First-principles data

1. α-cristobalite SiO₂(101) with a single-silanol density of 4.9 nm⁻², band of the symmetric C-H stretch of CH3 bonded to O (3 modes per cell) at the reacting site after the step O-H* + Hf(OMe)4 → O-Hf(OMe)3* + MeOH, supercell cross-section 1.6 nm²: GGA-PBEsol (remark: such values missed their lab check in r2SCAN+rVV10; the product may have lower forms) harmonic vibrational frequency (intensity-weighted average) 2913 1/cm
2. nitrided SiO₂ layer on the basal faces of 4H-SiC, Si atom (bonded to 4 O at 1.61 to 1.64 Å; 6.1 Å into the amorphous SiO2 from the interface at the Si face (0001) of 4H-SiC) in a stack: HSE (remark: one small model of the interface) ground-state Si partial charge from intrinsic atomic orbitals 1.85 e
3. amorphous InGaZnO₄ cooled from the melt at 270 K/ps, O atom (bonded to 1 In, 1 Ga and 1 Zn; to 1 In, 2 Ga and 1 Zn without the defect; 1.43 Å from the defect) at an O vacancy (charge +2; the missing O was bonded to 1 In and 2 Ga; nearest metals Ga at 2.1 Å, In at 2.2 Å, Ga at 2.4 Å, Zn at 3.0 Å and Ga at 3.0 Å): r²SCAN (remark: not checked against measurements; a learned potential made the glass; includes a lasting rearrangement of the glass; without the cell's charged background, about 0.2 eV higher per unit of positive charge; with the core hole its sign may differ) initial-state oxygen 1s core-electron binding energy minus its mean value in the film without defects -0.12 eV, initial-state ΔBE(O 1s) vs. the same atom without the defect -0.19 eV
4. gas-phase dissociative electron attachment e⁻ + SiMe3(SH) → SiMe2(SH)⁻ + CH3: ωB97M-V//ωB97X-D3(BJ) (remark: not checked against measurements) thermochemical onset at 0 K 2.47 eV
5. ZrO₂ in the antipolar Pbca structure, dual-substituted on the cation sublattice with 6.25% Gd and 6.25% Nb, fully relaxed, single Zr₂₈Gd₂Nb₂O₆₄ SQS: HSE06 on r2SCAN+rVV10 geometries (remark: not checked against measurements; 4f levels left out) calculated electronic band gap (counting any defect levels) 4.70 eV
6. SrRuO₃/t-BaTiO₃ (P4mm)/SrRuO₃ (001) junction with RuO₂-terminated electrodes at zero bias (short circuit), 9 cation planes thick, ending in BaO, cubic perovskite SrRuO3 strained to fit the film, abrupt single-domain model, polarity named as it started, at the interface that the polarization points toward: r2SCAN+rVV10 (remark: not checked against measurements; the film lost most of its polarization as it relaxed) N_contacts/A for Ba(film)–Ru(electrode) 25.4 per nm², shortest Ba(film)–Ru(electrode) distance 3.43 Å, average Ba(film)–Ru(electrode) contact distance 3.43 Å, N_contacts/A for Ba(film)–Sr(electrode) 6.4 per nm², shortest Ba(film)–Sr(electrode) distance 3.94 Å, average Ba(film)–Sr(electrode) contact distance 3.94 Å
7. amorphous indium zinc oxide with an atomic In:Zn ratio of 1:5, In atom (bonded to 6 O at 2.13 to 2.25 Å), defect-free quenched configuration #2: r2SCAN with semicore states (remark: such values missed their lab check, which had only other elements; a learned potential made the glass) ¹¹⁵In NQCC (C_Q) 91 MHz
8. PFO* dissociation to PF* + O* at the (111) surface of rhodium: optB88-vdW//rev-vdW-DF2 (remark: not checked against measurements) energy of reaction with all species adsorbed separately 0.11 eV
9. polar orthorhombic (Pca21) HfO2 with Zr on 25% of the cation sites, with the dopants filling adjacent cation planes in turn, normal to the polar phase's a axis, stress-free, Hf24Zr8O64 cell: HSE06 on r2SCAN+rVV10 geometries calculated electronic band gap (counting any defect levels) 5.84 eV
10. amorphous HfO2 with 6.7 OH per nm², surface Hf atom (bonded to 5 O, and to O and Cl of the adsorbate; 3.0 Å below the adsorbate-free surface's top heavy atom) beside reacted SOCl2 (split into ClO2S (with O from the slab, on Hf) and Cl (on Hf)), coverage 0.84 per nm²: r2SCAN ΔSCF on r2SCAN+rVV10 geometries (remark: its lab check passed, but had no case like this; one small patch, and a learned potential made the glass; other products may be lower; less sure for a transition metal in a compound) Hf 4f7/2 CLS relative to the substrate component 0.57 eV, initial-state component of the Hf 4f7/2 binding energy shift with respect to the substrate line 0.57 eV, final-state (screening) contribution to the Hf 4f7/2 binding energy shift from the substrate line 0.00 eV
11. the product complex of the gas-phase reaction Si(CH3)3(N(CH3)2) + Si(OCH3)(OSiH3)3 → Si(CH3)3(OCH3) + Si(OSiH3)3(N(CH3)2), singlet; second reactant: a molecular model of a methoxy group; surface modeled: silica: ωB97X-D3(BJ) Si–N distance (bond formed in the reaction) 1.70 Å, Mayer bond order of the new Si–N bond made by the reaction 1.18
12. amorphous indium gallium oxide with an atomic In:Ga ratio of 1:5, Ga atom (bonded to 5 O; 3.57 Å from the defect) at interstitial H (charge -1; as a hydroxyl; nearest metals Ga at 2.5 Å, In at 2.6 Å, Ga at 2.7 Å, Ga at 3.0 Å and Ga at 3.1 Å): r²SCAN (remark: such values missed their lab check; a learned potential made the glass; metals trap two of the electrons, and in HSE06 such forms are almost never as stable as charge +1) gallium-71 quadrupolar coupling C_Q -17.6 MHz, η (EFG) 0.33